Simulation summary

Formula & Space group & Method & Enthalpy of mixing ΔH_mix from the P312 end members KFeAlH₆ and KFeGaH₆ [meV atom⁻¹] \\
\hline
K₂Fe₂AlGaH₁₂ & #5 & PBEsol & -0.265 \\